monoclinic Sc6IrRuPt4 (space group C2/m, no. 12) by r²SCAN -> mean nearest-neighbour (NN) distance of ruthenium for a coordination number of 8 2.814 Å, mean nearest-neighbour (NN) distance of iridium for a coordination number of 8 2.814 Å